With PBEsol, we obtain for Y2Ge2O7 in P43212 a lowest optical phonon at the zone centre (negative if imaginary) of 63.62 cm⁻¹, a mean electronic relative permittivity of 3.798, a long-wavelength refractive index (mean over directions) of 1.949 and a birefringence (extraordinary less ordinary index) of -0.012. Measurements on Y2Ge2O7 (P43212) find a refractive index of 1.84. Calculations on Ag$_{2}$HgGeSe$_{4}$ in Pmn2$_{1}$, #31 with PBEsol yield a reflectance at 589 nm of 33.27 %, a refractive index at 589 nm of 3.358, an extinction coefficient at 589 nm of 1.065, a refractive index at 193 nm of 1.768 and an extinction coefficient at 193 nm of 1.964. With r2SCAN+D3(BJ), we obtain for NbSnTe$_{4}$ in C2/m, #12 a mean distance from the Te site to its 3 nearest neighbours of 2.896 Å. With r2SCAN, we obtain for Ti6RhCu in I4/mmm a lattice constant a of 4.285 Å, a lattice constant c of 13.73 Å, a density of 5.975 g/cm³ and a mean distance to the nearest neighbour of 2.708 Å.